Calculated properties

PH3 adsorbed on fluorinated bixbyite In2O3(111) with 3.4 bridging F per nm² (coverage 0.56 per nm², intact) was studied in rev-vdW-DF2//r2SCAN+rVV10 (remark: not checked against measurements), where its adsorption energy E_ads (negative = exothermic) equals -0.73 eV.

Within ωB97X-D3(BJ), the reactant complex of the gas-phase oxidative addition Ru(cod)(CO)2 + NH3 → RuH(NH2)(cod)(CO)2 (singlet; cod: 1,5-cyclooctadiene) is found to have a r_N–H (bond cleaved in the reaction) of 1.02 angstrom, a Mayer bond order for the nitrogen–hydrogen bond that undergoes cleavage in the reaction of 0.97, a Ru-N internuclear distance for the bond formed in going from reactants to products of 2.17 angstrom, a Mayer bond order of the Ru–N bond formed in the reaction of 0.43, a Ru-H internuclear distance for the bond formed in going from reactants to products of 2.68 angstrom and a Mayer bond order of the Ru–H bond formed in the reaction of 0.00.

beta-LiPb (space group Pm-3m) was studied in PBEsol + Boltzmann transport with electron-phonon scattering (remark: the same calculation in r2SCAN missed its lab check; the lattice has imaginary phonons at 295 K in one or more functionals; the phonons aren't converged), where its intrinsic (phonon-limited) resistivity ρ at 295 K equals 12.7 μΩ·cm and its EMFP at 295 K (ρλ product / phonon-limited resistivity) equals 6.55 nm.

Within r2SCAN, a Ga atom (bonded to 4 O; 3.74 Å from the defect) at interstitial H (charge -1; as a hydroxyl; nearest metals Zn at 2.6 Å, In at 2.8 Å, In at 2.8 Å, Zn at 2.9 Å and Zn at 3.1 Å) in reduced-density amorphous InGaZnO4 (ρ = 4.75 g cm⁻³) (remark: such values missed their lab check; a learned potential made the glass; it may ionize in a larger cell; metals trap two of the electrons, and in HSE06 such forms are almost never as stable as charge +1) is found to have a ⁷¹Ga QCC (C_Q) of -17.8 MHz and a η (EFG) of 0.71.

Within PBEsol ΔSCF on r2SCAN+rVV10 geometries, a C atom (bonded to 3 H and Al, and to Ru of the surface; one of 2 alike) of intact adsorbed AlMe3 on pristine RuAl(110) (coverage 1.00 per nm²) (remark: not checked against measurements) is found to have a chemical shift of the carbon 1s binding energy relative to carbon bound to 3 H and Al in vapour-phase trimethylaluminium, after adding the work function that the surface has before adsorption of -0.86 eV.

layered hexagonal AlN doped with 16.7 cat% Nd, held flat (stress-free, one quasi-random Al40Nd8N48 cell) was studied in r2SCAN+rVV10, where its effective coordination of Al atoms equals 4.0, its mean bond distance of Al to its bonded neighbours equals 1.941 angstrom, its effective coordination of Nd atoms equals 4.8, its mean bond distance of Nd to its bonded neighbours equals 2.319 angstrom, its effective coordination of N atoms equals 3.6 and its mean bond distance of N to its bonded neighbours equals 1.952 angstrom.

Within ωB97X-D3(BJ), gaseous NbI2⁺ (triplet, cation of: niobium diiodide) is found to have a Hirshfeld charge on Nb of 0.76 e, a q_Hirshfeld per I atom of 0.12 e, a Hirshfeld spin density on Nb of 1.98 and a Hirshfeld spin density on each iodine atom of 0.01.

Within optB88-vdW//rev-vdW-DF2, Zn(C2H5) adsorbed on Ir(111) (remark: the same calculation in rev-vdW-DF2 missed its lab check) is found to have a formation energy (reference species: Zn(s), CH4(g), H2(g)) of 0.33 eV.

Within LAK on r2SCAN geometries, an O atom (bonded to 2 In and 1 Zn; 3.65 Å from the defect) at interstitial H (charge -1; as a hydroxyl; nearest metals Zn at 2.5 Å, In at 2.7 Å, In at 2.8 Å, Ga at 2.9 Å and Zn at 2.9 Å) in In-Ga-Zn oxide (amorphous, 2:2:1 metal atomic ratio) (remark: such values missed their lab check; a learned potential made the glass; it may ionize in a larger cell; metals trap two of the electrons, and in HSE06 such forms are almost never as stable as charge +1; includes a lasting rearrangement of the glass) is found to have a ¹⁷O quadrupolar coupling constant C_Q of 4.28 MHz.

A surface Si atom (bonded to 4 O, and to N of the adsorbate; 1.5 Å below the adsorbate-free surface's top heavy atom) beside intact adsorbed N2H4 on dehydrated amorphous SiO2 with strained, exposed Si sites and 1.4 free OH/nm² (coverage 0.69 per nm²) was studied in r2SCAN ΔSCF on r2SCAN+rVV10 geometries (remark: its lab check passed, but had no case like this; one small patch, and a learned potential made the glass; the surface is metastable, as it has a lower form), where its BE(Si 2p3/2) relative to E_vac of the surface prior to adsorption (single-line experimental calibration) equals 109.28 eV, its silicon 2p3/2 core-electron binding energy shift (ΔCEBE) from the same level in the substrate equals 0.47 eV, its Si 2p3/2 BE shift from the substrate line (initial-state part only) equals 0.72 eV and its final-state component of the Si 2p3/2 CLS (referenced to the substrate line) equals -0.25 eV.

the surface reaction AlHCl_ads → AlCl_ads + H_ads on NiAl(110), Al/Ni termination was studied in rev-vdW-DF2 (remark: this method puts whole depositions too far uphill), where its ΔE_rxn (species adsorbed separately) equals -0.17 eV.

Within harmonic transition-state theory on rev-vdW-DF2, the dissociation of CH3C* into CH3* and C* on Si-terminated RhSi(011) (MnP structure, lattice parameters b < a < c) (remark: this method missed its lab check on barriers) is found to have a log10 k_fwd (s⁻¹) at 200 °C of -5.5, a log10 k_fwd (s⁻¹) at 300 °C of -2.2, a log10 k_fwd (s⁻¹) at 400 °C of 0.1 and a log10 of the reverse reaction rate per site in s⁻¹ at unit coverages and 300 °C of -1.7.